First-principles data

An O atom (bonded to 4 In; 3.94 Å from the defect) at an O vacancy (charge +2; the missing O was bonded to 4 In; nearest metals In at 2.1 Å, In at 2.2 Å, In at 2.9 Å, In at 3.0 Å and In at 3.9 Å) in amorphous form of In2O3 was studied in DFT-r2SCAN (remark: not checked against measurements; a learned potential made the glass; without the cell's charged background, about 0.2 eV higher per unit of positive charge; with the core hole its sign may differ), where its initial-state O 1s core-level shift (CLS) from the mean O binding energy in the defect-free film equals 0.10 eV and its ΔEB(O 1s, initial state) with respect to the same site in the defect-free cell equals 0.14 eV.
An O atom (bonded to 1 Ga and 2 Zn; 3.28 Å from the defect) at an O vacancy (charge +2; the missing O was bonded to 1 Ga and 2 Zn; nearest metals Zn at 2.2 Å, Ga at 2.3 Å, Zn at 2.5 Å, Zn at 3.1 Å and Ga at 3.7 Å) in low-density a-InGaZnO4 model with ρ = 5.53 g·cm⁻³ was studied in DFT-r2SCAN (remark: not checked against measurements; a learned potential made the glass; without the cell's charged background, about 0.2 eV higher per unit of positive charge; with the core hole its sign may differ), where its initial-state O 1s core-level shift (CLS) from the mean O binding energy in the defect-free film equals -0.37 eV and its ΔEB(O 1s, initial state) with respect to the same site in the defect-free cell equals 0.09 eV.
Within DFT-r2SCAN, an O atom (bonded to 2 Ga and 2 Zn; 2.60 Å from the defect) at an O vacancy holding one H (charge +1; as H on metal; the missing O was bonded to 3 Ga; nearest metals Ga at 1.9 Å, Ga at 2.4 Å, Ga at 2.6 Å, Ga at 3.0 Å and Zn at 3.3 Å) in amorphous oxide of Ga and Zn in the atomic ratio 2:1 (remark: not checked against measurements; a learned potential made the glass; includes a lasting rearrangement of the glass; without the cell's charged background, about 0.2 eV higher per unit of positive charge; with the core hole its sign may differ) is found to have an initial-state O 1s core-level shift (CLS) from the mean O binding energy in the defect-free film of -0.74 eV and a ΔEB(O 1s, initial state) with respect to the same site in the defect-free cell of -0.33 eV.
Within DFT-r2SCAN, an O atom (bonded to 2 In and 1 Ga; 3.49 Å from the defect) at interstitial H (charge -1; as a hydroxyl; nearest metals Ga at 2.4 Å, Ga at 2.5 Å, Ga at 2.5 Å, Ga at 2.7 Å and In at 3.3 Å) in amorphous phase of In-Ga-Zn-O with 1:3:2 cation stoichiometry (remark: not checked against measurements; a learned potential made the glass; it may ionize in a larger cell; metals trap two of the electrons, and in HSE06 such forms are almost never as stable as charge +1; without the cell's charged background, about 0.2 eV higher per unit of positive charge; with the core hole its sign may differ) is found to have an initial-state O 1s core-level shift (CLS) from the mean O binding energy in the defect-free film of -0.41 eV and a ΔEB(O 1s, initial state) with respect to the same site in the defect-free cell of 0.23 eV.
An O atom (bonded to 3 In and 1 Ga; 2.94 Å from the defect) at interstitial H (charge -1; as H on metal; nearest metals Ga at 1.6 Å, In at 1.9 Å, Ga at 2.7 Å, Zn at 3.1 Å and Ga at 3.2 Å) in amorphous phase of In-Ga-Zn-O with 2:2:1 cation stoichiometry was studied in DFT-r2SCAN (remark: not checked against measurements; a learned potential made the glass; usually not the lowest form at this charge; without the cell's charged background, about 0.2 eV higher per unit of positive charge; with the core hole its sign may differ), where its initial-state O 1s core-level shift (CLS) from the mean O binding energy in the defect-free film equals 0.45 eV and its ΔEB(O 1s, initial state) with respect to the same site in the defect-free cell equals -0.08 eV.
An O atom (bonded to 3 In and 1 Zn; 2.98 Å from the defect) at an O vacancy holding two H (charge +2; as one H on metal and a hydroxyl; the missing O was bonded to 1 In, 1 Ga and 2 Zn; nearest metals In at 1.8 Å, Zn at 2.0 Å, Zn at 2.2 Å, Ga at 2.4 Å and Zn at 3.6 Å) in amorphous phase of In-Ga-Zn-O with 2:1:1 cation stoichiometry was studied in DFT-r2SCAN (remark: not checked against measurements; a learned potential made the glass; without the cell's charged background, about 0.2 eV higher per unit of positive charge; with the core hole its sign may differ), where its initial-state O 1s core-level shift (CLS) from the mean O binding energy in the defect-free film equals 0.05 eV and its ΔEB(O 1s, initial state) with respect to the same site in the defect-free cell equals -0.03 eV.
An O atom (neighbours Zn at 1.91 Å (which has 4 O), In at 2.03 Å (4 O), In at 2.12 Å (5 O)) in amorphous In-Ga-Zn oxide (In:Ga:Zn = 3:1:2) (defect-free, quenched sample 3) was studied in DFT-r2SCAN (remark: not checked against measurements; a learned potential made the glass), where its initial-state O 1s core-level shift (CLS) from the mean O binding energy in the defect-free film equals 0.04 eV.
Within DFT-r2SCAN, an O atom (bonded to 2 In and 2 Zn; 2.69 Å from the defect) at interstitial H (charge +1; as a hydroxyl; nearest metals Ga at 2.4 Å, Zn at 2.5 Å, Zn at 2.6 Å, Zn at 2.8 Å and Ga at 2.9 Å) in amorphous phase of In-Ga-Zn-O with 1:1:2 cation stoichiometry (remark: not checked against measurements; a learned potential made the glass; without the cell's charged background, about 0.2 eV higher per unit of positive charge; with the core hole its sign may differ) is found to have an initial-state O 1s core-level shift (CLS) from the mean O binding energy in the defect-free film of 0.30 eV and a ΔEB(O 1s, initial state) with respect to the same site in the defect-free cell of 0.05 eV.
An O atom (bonded to 2 In and 2 Zn; 2.77 Å from the defect) at an O vacancy holding two H (charge +2; as one H on metal and a hydroxyl; the missing O was bonded to 2 In and 2 Zn; nearest metals Zn at 1.8 Å, Zn at 2.3 Å, In at 2.5 Å, In at 2.6 Å and Zn at 2.8 Å) in amorphous oxide of In and Zn in the atomic ratio 1:3 was studied in DFT-r2SCAN (remark: not checked against measurements; a learned potential made the glass; without the cell's charged background, about 0.2 eV higher per unit of positive charge; with the core hole its sign may differ), where its initial-state O 1s core-level shift (CLS) from the mean O binding energy in the defect-free film equals -0.28 eV and its ΔEB(O 1s, initial state) with respect to the same site in the defect-free cell equals 0.32 eV.
Within DFT-r2SCAN, an O atom (of a hydroxyl; neighbours Ga at 1.91 Å (which has 5 O), Zn at 1.97 Å (3 O); H at 0.970 Å; 0.97 Å from the defect) at interstitial H (charge -1; as a hydroxyl; nearest metals Ga at 2.4 Å, Zn at 2.4 Å, Zn at 2.7 Å, Zn at 3.1 Å and Zn at 3.2 Å) in amorphous oxide of Ga and Zn in the atomic ratio 1:1 (remark: not checked against measurements; a learned potential made the glass; metals trap two of the electrons, and in HSE06 such forms are almost never as stable as charge +1; includes a lasting rearrangement of the glass; without the cell's charged background, about 0.2 eV higher per unit of positive charge; with the core hole its sign may differ) is found to have an initial-state O 1s core-level shift (CLS) from the mean O binding energy in the defect-free film of 0.47 eV and a ΔEB(O 1s, initial state) with respect to the same site in the defect-free cell of 0.88 eV.
Within DFT-r2SCAN, an O atom (bonded to 4 In; 2.90 Å from the defect) at interstitial H (charge -1; as H on metal; nearest metals Ga at 1.5 Å, In at 2.3 Å, In at 2.5 Å, In at 3.3 Å and Ga at 3.4 Å) in amorphous oxide of In and Ga in the atomic ratio 3:1 (remark: not checked against measurements; a learned potential made the glass; usually not the lowest form at this charge; includes a lasting rearrangement of the glass; without the cell's charged background, about 0.2 eV higher per unit of positive charge; with the core hole its sign may differ) is found to have an initial-state O 1s core-level shift (CLS) from the mean O binding energy in the defect-free film of 0.20 eV and a ΔEB(O 1s, initial state) with respect to the same site in the defect-free cell of -0.01 eV.
Within DFT-r2SCAN, an O atom (bonded to 4 In; 2.95 Å from the defect) at an O vacancy holding one H (charge +1; as H on metal; the missing O was bonded to 4 In and 1 Zn; nearest metals Zn at 1.9 Å, In at 2.4 Å, In at 2.6 Å, In at 2.8 Å and In at 2.8 Å) in amorphous In-Zn oxide (In:Zn = 5:1) (remark: not checked against measurements; a learned potential made the glass; without the cell's charged background, about 0.2 eV higher per unit of positive charge; with the core hole its sign may differ) is found to have an initial-state O 1s core-level shift (CLS) from the mean O binding energy in the defect-free film of 0.52 eV and a ΔEB(O 1s, initial state) with respect to the same site in the defect-free cell of 0.18 eV.
Within DFT-r2SCAN, an O atom (bonded to 1 In, 1 Ga and 2 Zn; to 1 Ga and 2 Zn without the defect; 2.50 Å from the defect) at interstitial H (charge -1; as H on metal; nearest metals Zn at 1.7 Å, Zn at 1.8 Å, Zn at 1.9 Å, In at 3.3 Å and In at 3.3 Å) in amorphous In-Ga-Zn oxide (In:Ga:Zn = 5:1:3) (remark: not checked against measurements; a learned potential made the glass; usually not the lowest form at this charge; without the cell's charged background, about 0.2 eV higher per unit of positive charge; with the core hole its sign may differ) is found to have an initial-state O 1s core-level shift (CLS) from the mean O binding energy in the defect-free film of 0.22 eV and a ΔEB(O 1s, initial state) with respect to the same site in the defect-free cell of -0.18 eV.
An O atom (bonded to 3 In and 1 Ga; 3.18 Å from the defect) at an O vacancy holding two H (charge 0; as two H on metals; the missing O was bonded to 3 In and 1 Zn; nearest metals In at 2.1 Å, In at 2.1 Å, In at 2.1 Å, In at 3.3 Å and In at 3.8 Å) in amorphous phase of In-Ga-Zn-O with 4:1:1 cation stoichiometry was studied in DFT-r2SCAN (remark: not checked against measurements; a learned potential made the glass; includes a lasting rearrangement of the glass; with the core hole its sign may differ), where its initial-state O 1s core-level shift (CLS) from the mean O binding energy in the defect-free film equals 0.22 eV and its ΔEB(O 1s, initial state) with respect to the same site in the defect-free cell equals -0.07 eV.
Within DFT-r2SCAN, an O atom (bonded to 1 In and 3 Zn; 3.32 Å from the defect) at interstitial H (charge -1; as a hydroxyl; nearest metals Zn at 2.3 Å, In at 2.6 Å, Ga at 2.7 Å, In at 2.8 Å and Ga at 2.8 Å) in amorphous phase of In-Ga-Zn-O with 1:1:4 cation stoichiometry (remark: not checked against measurements; a learned potential made the glass; it may ionize in a larger cell; metals trap two of the electrons, and in HSE06 such forms are almost never as stable as charge +1; without the cell's charged background, about 0.2 eV higher per unit of positive charge; with the core hole its sign may differ) is found to have an initial-state O 1s core-level shift (CLS) from the mean O binding energy in the defect-free film of -0.21 eV and a ΔEB(O 1s, initial state) with respect to the same site in the defect-free cell of -0.12 eV.
Within DFT-r2SCAN, an O atom (bonded to 1 Ga and 2 Zn; 3.55 Å from the defect) at an O vacancy holding one H (charge +1; as H on metal; the missing O was bonded to 2 Ga and 2 Zn; nearest metals Ga at 1.7 Å, Zn at 2.5 Å, Zn at 2.7 Å, Zn at 3.4 Å and Ga at 3.6 Å) in amorphous oxide of Ga and Zn in the atomic ratio 1:2 (remark: not checked against measurements; a learned potential made the glass; includes a lasting rearrangement of the glass; without the cell's charged background, about 0.2 eV higher per unit of positive charge; with the core hole its sign may differ) is found to have an initial-state O 1s core-level shift (CLS) from the mean O binding energy in the defect-free film of -0.08 eV and a ΔEB(O 1s, initial state) with respect to the same site in the defect-free cell of 0.01 eV.
Within DFT-r2SCAN, an O atom (bonded to 2 Ga and 2 Zn; 3.44 Å from the defect) at an O vacancy holding one H (charge -1; as H on metal; the missing O was bonded to 3 Ga; nearest metals Ga at 1.3 Å, Ga at 2.0 Å, Ga at 2.4 Å, Ga at 3.0 Å and Ga at 3.5 Å) in amorphous oxide of Ga and Zn in the atomic ratio 5:1 (remark: not checked against measurements; a learned potential made the glass; metals trap two of the electrons, and in HSE06 such forms are almost never as stable as charge +1; without the cell's charged background, about 0.2 eV higher per unit of positive charge; with the core hole its sign may differ) is found to have an initial-state O 1s core-level shift (CLS) from the mean O binding energy in the defect-free film of 0.02 eV and a ΔEB(O 1s, initial state) with respect to the same site in the defect-free cell of -0.45 eV.
Within DFT-r2SCAN, an O atom (bonded to 2 Ga and 1 Zn; 2.89 Å from the defect) at interstitial H (charge +1; as a hydroxyl; nearest metals Ga at 2.4 Å, Zn at 2.6 Å, Zn at 2.7 Å, Zn at 2.8 Å and Ga at 3.2 Å) in amorphous In-Ga-Zn oxide (In:Ga:Zn = 1:3:6) (remark: not checked against measurements; a learned potential made the glass; without the cell's charged background, about 0.2 eV higher per unit of positive charge; with the core hole its sign may differ) is found to have an initial-state O 1s core-level shift (CLS) from the mean O binding energy in the defect-free film of 0.04 eV and a ΔEB(O 1s, initial state) with respect to the same site in the defect-free cell of 0.06 eV.
An O atom (bonded to 2 In and 1 Ga; 2.99 Å from the defect) at an O vacancy (charge +2; the missing O was bonded to 2 In and 2 Zn; nearest metals In at 2.2 Å, In at 2.3 Å, Zn at 2.4 Å, Zn at 2.8 Å and Zn at 3.0 Å) in amorphous phase of In-Ga-Zn-O with 3:1:1 cation stoichiometry was studied in DFT-r2SCAN (remark: not checked against measurements; a learned potential made the glass; without the cell's charged background, about 0.2 eV higher per unit of positive charge; with the core hole its sign may differ), where its initial-state O 1s core-level shift (CLS) from the mean O binding energy in the defect-free film equals 0.30 eV and its ΔEB(O 1s, initial state) with respect to the same site in the defect-free cell equals 0.33 eV.
Within DFT-r2SCAN, an O atom (bonded to 3 In and 1 Zn; 3.05 Å from the defect) at an O vacancy holding one H (charge +1; as H on metal; the missing O was bonded to 1 In and 3 Zn; nearest metals Zn at 1.9 Å, Zn at 2.0 Å, Zn at 2.1 Å, Zn at 2.7 Å and In at 3.0 Å) in amorphous oxide of In and Zn in the atomic ratio 1:1 (remark: not checked against measurements; a learned potential made the glass; includes a lasting rearrangement of the glass; without the cell's charged background, about 0.2 eV higher per unit of positive charge; with the core hole its sign may differ) is found to have an initial-state O 1s core-level shift (CLS) from the mean O binding energy in the defect-free film of 0.42 eV and a ΔEB(O 1s, initial state) with respect to the same site in the defect-free cell of 0.02 eV.
An O atom (bonded to 1 In and 3 Zn; 2.91 Å from the defect) at an O vacancy holding one H (charge +1; as H on metal; the missing O was bonded to 2 In and 2 Zn; nearest metals Zn at 1.9 Å, In at 2.1 Å, In at 2.3 Å, Zn at 2.9 Å and Zn at 3.5 Å) in amorphous oxide of In and Zn in the atomic ratio 1:2 was studied in DFT-r2SCAN (remark: not checked against measurements; a learned potential made the glass; without the cell's charged background, about 0.2 eV higher per unit of positive charge; with the core hole its sign may differ), where its initial-state O 1s core-level shift (CLS) from the mean O binding energy in the defect-free film equals -0.13 eV and its ΔEB(O 1s, initial state) with respect to the same site in the defect-free cell equals 0.15 eV.
An O atom (bonded to 3 Ga; 3.30 Å from the defect) at interstitial H (charge +1; as a hydroxyl; nearest metals Ga at 2.5 Å, Ga at 2.7 Å, Ga at 2.8 Å, Ga at 2.8 Å and Ga at 2.8 Å) in amorphous form of Ga2O3 was studied in DFT-r2SCAN (remark: not checked against measurements; a learned potential made the glass; without the cell's charged background, about 0.2 eV higher per unit of positive charge; with the core hole its sign may differ), where its initial-state O 1s core-level shift (CLS) from the mean O binding energy in the defect-free film equals -0.88 eV and its ΔEB(O 1s, initial state) with respect to the same site in the defect-free cell equals 0.12 eV.
An O atom (bonded to 3 In and 1 Zn; 3.28 Å from the defect) at an O vacancy (charge 0; the missing O was bonded to 3 In and 1 Zn; nearest metals In at 1.7 Å, Zn at 1.8 Å, In at 2.2 Å, In at 3.0 Å and In at 3.3 Å) in amorphous oxide of In and Zn in the atomic ratio 2:1 was studied in DFT-r2SCAN (remark: not checked against measurements; a learned potential made the glass; it may ionize in a larger cell; with the core hole its sign may differ), where its initial-state O 1s core-level shift (CLS) from the mean O binding energy in the defect-free film equals -0.13 eV and its ΔEB(O 1s, initial state) with respect to the same site in the defect-free cell equals -0.04 eV.